{"formula": "Ti2FeAl3", "sg": "P6_3/mmc, #194", "case": "(10-10) facet, 8.7 Å film", "xc": "r2SCAN meta-GGA", "density of states within about 0.2 eV of the Fermi energy [states/eV per atom]": 0.692, "spin polarization P close to the Fermi level [%]": -6.02, "largest single-site spin moment (m_max) [μB]": 1.761}
{"formula": "BaAg2GeSe3S", "sg": "Cm, #8", "xc": "SevenNet-l3i5 (machine-learned potential)", "mean atomic volume [Å^3/atom]": 27.0}
{"formula": "CoCu3Al5", "sg": "I-4m2, #119", "case": "(100) facet, 4.0 Å film", "xc": "HSE06 hybrid DFT", "net spin moment [μB/atom]": 0.12}
{"formula": "Ti4GaSiC2", "sg": "P-6m2, #187", "case": "neutral Si-on-C antisite (Si_C), 32-atom cell, from the pure elements", "xc": "r2SCAN meta-GGA", "formation energy [eV]": 4.14}
{"formula": "Hf2AlN MAX phase", "case": "(10-10) facet, 13.7 Å film", "xc": "r2SCAN+SOC", "work function φ [eV]": 3.91}
{"formula": "Pd2In", "sg": "Pnma, #62", "case": "(010) facet, 6.3 Å film", "xc": "GGA-PBEsol", "surface energy σ [J/m2]": 1.45}
{"formula": "PdSeS", "sg": "P3m1, #156", "case": "nanosheet, 5 layers", "xc": "r2SCAN meta-GGA", "remark": "doubtful", "work function φ [eV]": 5.04}
{"formula": "ordered Zr0.75Ti0.25O2", "sg": "Cmmm, #65", "case": "(100) facet, 10.1 Å film", "xc": "HSE06 hybrid DFT", "calculated energy band gap [eV]": 3.87}
{"formula": "ordered Hf0.8Ti0.2C", "sg": "I4/m, #87", "case": "(100) facet, 3.6 Å film", "xc": "GGA-PBEsol", "work function φ [eV]": 3.68}
{"formula": "K2SiP2", "sg": "Ibam, #72", "case": "Al-on-Si substitution (Al_Si), 1 in 6", "xc": "vdW-DF-cx", "remark": "doubtful: it includes the strain energy of another functional's geometry", "energy of substitution [eV]": 0.14}
{"formula": "RbMn3Cr2S8", "sg": "C2/m", "xc": "GGA-PBEsol", "mean atomic volume [Å^3/atom]": 16.8}
{"formula": "Fe4RhPd4", "sg": "I4/mmm, #139", "case": "(100) facet, 7.9 Å film", "xc": "r2SCAN meta-GGA", "density of states within about 0.2 eV of the Fermi energy [states/eV per atom]": 0.772, "spin polarization P close to the Fermi level [%]": -70.48, "largest single-site spin moment (m_max) [μB]": 3.340}
{"formula": "La2AgSi3", "sg": "P-6m2", "xc": "GGA-PBEsol", "density of states within about 0.2 eV of the Fermi energy [states/eV per atom]": 0.622, "GH [GPa]": 39.42, "Young's modulus (Voigt–Reuss–Hill average) [GPa]": 102.6, "elastic modulus C11 [GPa]": 135.6, "elastic modulus C12 [GPa]": 83.14, "elastic modulus C13 [GPa]": 56.39}
{"formula": "Mg3RhAl3Si2", "sg": "P-62m, #189", "case": "(10-10) facet, 11.6 Å film", "xc": "r2SCAN meta-GGA", "nearest-neighbor distance averaged over all atoms [Å]": 2.585, "geometric slab thickness excluding atomic radii [Å]": 10.21, "closest atom–atom distance [Å]": 2.500}
{"formula": "Ba3Sr2In4", "sg": "P-3m1, #164", "case": "(10-11) facet, 13.8 Å film", "xc": "r2SCAN meta-GGA", "density of states within about 0.2 eV of the Fermi energy [states/eV per atom]": 0.628}
{"formula": "LaYTaNbO8", "sg": "C2, #5", "xc": "G0W0+BSE", "remark": "doubtful", "binding energy of the first direct exciton [eV]": 1.091, "EX (lowest bright state) [eV]": 5.558, "refractive index at 589 nm including excitonic effects": 2.136}
{"formula": "Ti2PdNi2", "sg": "P4/mbm, #127", "case": "(100) facet, 13.5 Å film", "xc": "TM", "work function φ [eV]": 4.06}
{"formula": "Hf2FePdSb2", "sg": "I-42d, #122", "xc": "r2SCAN meta-GGA", "calculated energy band gap [eV]": 0.96}
{"formula": "MnPt2O6", "sg": "P-31m, #162", "xc": "r2SCAN+rVV10", "conduction-band effective mass [mₑ]": 1.07}
{"formula": "Mg3Y3PtCuAl", "sg": "P3, #143", "case": "neutral vacant Y site (Va_Y), 27-atom cell", "xc": "optB88-vdW", "density of states within about 0.4 eV of the Fermi energy [states/eV per atom]": 0.717}
{"formula": "SrGa4O7", "sg": "C2/c, #15", "case": "Ti-on-Ga substitution (Ti_Ga) (site 1 of 2), 1 in 8", "xc": "mBEEF", "remark": "doubtful: it includes the strain energy of another functional's geometry", "energy of substitution [eV]": -1.97}
{"formula": "Ta3GeSi5", "case": "(001) film, about 13 Å thick ({0001} on the underlying hexagonal axes)", "xc": "GGA-PBEsol", "a-axis lattice constant [Å]": 4.791, "b-axis length [Å]": 8.311, "nearest-neighbor distance averaged over all atoms [Å]": 2.576, "height difference Δz between the highest and lowest atoms [Å]": 11.31}
{"formula": "SiSbTe3", "sg": "R-3, #148", "xc": "rev-vdW-DF2", "median photon energy of the optical transitions [eV]": 2.226, "orientationally averaged effective hole mass (harmonic average) [mₑ]": 0.337}
{"formula": "La4Ti3O12", "sg": "R-3, #148", "case": "Ga-on-Ti substitution (Ga_Ti) (site 2 of 2), 1 in 6", "xc": "optB88-vdW", "total spin moment per cell [μB]": 0.993, "largest single-site spin moment (m_max) [μB]": 0.183}
{"formula": "NbCo3", "sg": "R-3m", "xc": "r2SCAN meta-GGA", "density of states within about 0.4 eV of the Fermi energy [states/eV per atom]": 0.878, "GH [GPa]": 136.1, "Young's modulus (Voigt–Reuss–Hill average) [GPa]": 347.5, "elastic modulus C11 [GPa]": 450.0, "elastic modulus C12 [GPa]": 173.2, "elastic modulus C13 [GPa]": 151.2}
{"formula": "HfTa2Zr3GaBi2", "sg": "Amm2, #38", "xc": "r2SCAN meta-GGA", "ρ_calc [g/cc]": 11.20, "nearest-neighbor distance averaged over all atoms [Å]": 2.799, "a-axis lattice constant [Å]": 3.930, "b-axis length [Å]": 13.18, "lattice constant c [Å]": 7.449, "mean separation ⟨d⟩ between hafnium and its 12 closest neighbors [Å]": 3.110}
{"formula": "Rh6Al2B", "sg": "Fm-3m, #225", "xc": "GGA-PBEsol", "mean atomic volume [Å^3/atom]": 13.1}
{"formula": "MoGaO4", "sg": "I4_1md, #109", "xc": "PET-OMat-S (machine-learned potential)", "minimum optical phonon frequency ω_min at the Γ point (imaginary modes negative) [cm^-1]": 133.2}
{"formula": "CdZrF6", "sg": "Fm-3m", "case": "(001) surface, 16.9 Å film", "xc": "HSEsol", "calculated energy band gap [eV]": 7.70}
{"formula": "ZnO2 (zinc dioxide)", "sg": "Pa-3, #205", "case": "Fe-on-Zn substitution (Fe_Zn), 25% Fe", "xc": "r2SCAN meta-GGA", "a-axis lattice constant [Å]": 4.818, "mean dopant–neighbour distance over the 6 closest atoms [Å]": 1.839, "relative variation of the volume per atom [%]": -3.350}
{"formula": "Ti4Ir7Ge6", "sg": "Im-3m, #229", "case": "neutral Ge-on-Ir antisite (Ge_Ir) (6-fold site), 34-atom cell, from the pure elements", "xc": "DFT-LDA", "remark": "doubtful: it includes the strain energy of another functional's geometry", "formation energy [eV]": 4.28}
{"formula": "Zr2NbAg", "sg": "P4/mmm, #123", "case": "(110) facet, 7.2 Å film", "xc": "r2SCAN+D3(BJ)", "surface energy σ [J/m2]": 2.11}